Calculated properties

Crystal & Symmetry & Method & Result \\
\hline
CoPtRh3Al3 & P4mm & DFT-HSE06 & shear modulus (Hill average) 116.4 GPa; Young's modulus (Hill average) 296.7 GPa; elastic constant C11 372.8 GPa; elastic constant C12 118.4 GPa; elastic constant C13 160.4 GPa; elastic constant C33 345.4 GPa \\
InAl$_{4}$P$_{4}$Sb & Imm2 & DFT-PBEsol & shear modulus (Hill average) 37.06 GPa; Young's modulus (Hill average) 95.46 GPa; Poisson's ratio (Hill average) 0.288; Vickers hardness (empirical estimate) 5.597 GPa; longitudinal speed of sound in a polycrystal 6.051 km/s \\
HfZn$_{3}$Ga$_{3}$ & R-3m & PET-MAD-S 1.6 (machine-learned potential) & shear modulus (Hill average) 46.92 GPa; Young's modulus (Hill average) 118.6 GPa; elastic constant C11 167.0 GPa; elastic constant C12 53.19 GPa; elastic constant C13 42.39 GPa; elastic constant C33 145.6 GPa \\
Y$_{3}$ScGeBiS$_{2}$ & Pm & PET-OMat-S (machine-learned potential) & shear modulus (Hill average) 37.37 GPa; Young's modulus (Hill average) 94.50 GPa; Poisson's ratio (Hill average) 0.264; longitudinal speed of sound in a polycrystal 4.537 km/s; transverse speed of sound in a polycrystal 2.568 km/s; elastic Debye temperature 294.4 K \\
Ta$_{3}$Au$_{3}$Zn$_{3}$Al$_{2}$Ga & P-1 & PET-OMat-S (machine-learned potential) & shear modulus (Hill average) 59.99 GPa; Young's modulus (Hill average) 157.8 GPa; Poisson's ratio (Hill average) 0.315; longitudinal speed of sound in a polycrystal 4.242 km/s; transverse speed of sound in a polycrystal 2.204 km/s; elastic Debye temperature 289.7 K \\
RbKNaAs & P6$_{3}$mc & PET-MAD-S 1.6 (machine-learned potential) & shear modulus (Hill average) 10.42 GPa; Young's modulus (Hill average) 25.29 GPa; elastic constant C11 32.40 GPa; elastic constant C12 8.33 GPa; elastic constant C13 8.25 GPa; elastic constant C33 20.76 GPa \\
ordered NiGe$_{0.25}$Si$_{0.75}$ & P4mm & MACE-MPA-0 (machine-learned potential) & shear modulus (Hill average) 67.29 GPa; Young's modulus (Hill average) 178.9 GPa; elastic constant C11 272.2 GPa; elastic constant C12 80.84 GPa; elastic constant C13 123.5 GPa; elastic constant C33 423.9 GPa \\
PbSi4O9 & C2 & DFT-PBEsol & shear modulus (Hill average) 72.56 GPa; Young's modulus (Hill average) 186.0 GPa; Poisson's ratio (Hill average) 0.282; longitudinal speed of sound in a polycrystal 6.956 km/s; transverse speed of sound in a polycrystal 3.833 km/s \\
Cd$_{2}$ZnS$_{3}$ & P3m1 & DFT-PBEsol & shear modulus (Hill average) 20.52 GPa; Young's modulus (Hill average) 55.73 GPa; elastic constant C11 95.22 GPa; elastic constant C12 48.52 GPa; elastic constant C13 46.63 GPa \\
KBe$_{4}$As$_{3}$ & P4/mmm & DFT (LDA) & shear modulus (Hill average) 33.17 GPa; Young's modulus (Hill average) 82.32 GPa; elastic constant C11 152.3 GPa; elastic constant C12 6.75 GPa; elastic constant C13 23.31 GPa \\
CdBe3S3Te & R3m & DFT-PBEsol & shear modulus (Hill average) 36.22 GPa; Young's modulus (Hill average) 93.20 GPa; elastic constant C11 135.0 GPa; elastic constant C12 57.23 GPa; elastic constant C13 38.56 GPa \\
AlSc4N5 & I4/m & DFT-PBEsol & shear modulus (Hill average) 161.0 GPa; Young's modulus (Hill average) 387.5 GPa; elastic constant C11 421.7 GPa; elastic constant C12 120.0 GPa; elastic constant C13 116.6 GPa \\
TaRu$_{5}$CoAl$_{5}$ & I-4m2 & PET-OMat-S (machine-learned potential) & shear modulus (Hill average) 107.4 GPa; Young's modulus (Hill average) 274.0 GPa; elastic constant C11 345.3 GPa; elastic constant C12 125.6 GPa; elastic constant C13 134.9 GPa; elastic constant C33 351.2 GPa \\
LiTiRhSn & F-43m & DFT-r2SCAN & shear modulus (Hill average) 65.26 GPa; Young's modulus (Hill average) 169.2 GPa; elastic constant C11 193.4 GPa; elastic constant C12 111.1 GPa; elastic constant C44 88.88 GPa \\
Mg$_{2}$GdPt$_{9}$ & R-3m & PET-OMat-S (machine-learned potential) & shear modulus (Hill average) 25.91 GPa; Young's modulus (Hill average) 73.85 GPa; elastic constant C11 252.7 GPa; elastic constant C12 128.3 GPa; elastic constant C13 107.2 GPa; elastic constant C33 289.5 GPa \\
BaCdZnBi2 & Cmc21 & MACE-MPA-0 (machine-learned potential) & shear modulus (Hill average) 9.82 GPa; Young's modulus (Hill average) 26.74 GPa; Poisson's ratio (Hill average) 0.362; longitudinal speed of sound in a polycrystal 2.468 km/s; transverse speed of sound in a polycrystal 1.148 km/s; elastic Debye temperature 120.4 K \\
Ti$_{3}$Ag$_{3}$Pd$_{2}$ & R-3m & SevenNet-l3i5 (machine-learned potential) & shear modulus (Hill average) 34.81 GPa; Young's modulus (Hill average) 96.17 GPa; elastic constant C11 206.3 GPa; elastic constant C12 125.5 GPa; elastic constant C13 86.37 GPa; elastic constant C33 208.9 GPa \\
AgCuF6 & P312 & PET-MAD-S 1.6 (machine-learned potential) & shear modulus (Hill average) 22.08 GPa; Young's modulus (Hill average) 59.77 GPa; elastic constant C11 91.24 GPa; elastic constant C12 45.11 GPa; elastic constant C13 57.03 GPa; elastic constant C33 124.5 GPa \\
MnRhPt6 & I4/mmm & SevenNet-l3i5 (machine-learned potential) & shear modulus (Hill average) 69.82 GPa; Young's modulus (Hill average) 191.6 GPa; Poisson's ratio (Hill average) 0.372; longitudinal speed of sound in a polycrystal 4.364 km/s; transverse speed of sound in a polycrystal 1.968 km/s; elastic Debye temperature 266.2 K \\
Zr$_{3}$Ti$_{3}$Sn$_{2}$Pb & P-62m & PET-OMat-S (machine-learned potential) & shear modulus (Hill average) 45.89 GPa; Young's modulus (Hill average) 120.4 GPa; elastic constant C11 165.4 GPa; elastic constant C12 77.24 GPa; elastic constant C13 87.22 GPa; elastic constant C33 128.3 GPa \\
Zn$_{5}$HgS$_{4}$Se$_{2}$ & P3m1 & Stillinger-Weber (force field) & shear modulus (Hill average) 29.56 GPa; Young's modulus (Hill average) 79.09 GPa; elastic constant C11 119.8 GPa; elastic constant C12 60.53 GPa; elastic constant C13 59.57 GPa; elastic constant C33 133.9 GPa \\
Hf$_{4}$Fe$_{3}$Pt & P4/mmm & MACE-MPA-0 (machine-learned potential) & shear modulus (Hill average) 48.68 GPa; Young's modulus (Hill average) 130.3 GPa; elastic constant C11 203.6 GPa; elastic constant C12 74.75 GPa; elastic constant C13 119.0 GPa; elastic constant C33 175.6 GPa \\
CsPdO$_{6}$Br & P312 & SevenNet-l3i5 (machine-learned potential) & shear modulus (Hill average) 16.94 GPa; Young's modulus (Hill average) 45.11 GPa; elastic constant C11 115.8 GPa; elastic constant C12 62.98 GPa; elastic constant C13 16.31 GPa; elastic constant C33 45.49 GPa \\
In$_{4}$Bi & P-3m1 & MACE-MPA-0 (machine-learned potential) & shear modulus (Hill average) 3.74 GPa; Young's modulus (Hill average) 10.80 GPa; elastic constant C11 39.44 GPa; elastic constant C12 31.95 GPa; elastic constant C13 25.85 GPa; elastic constant C33 41.83 GPa \\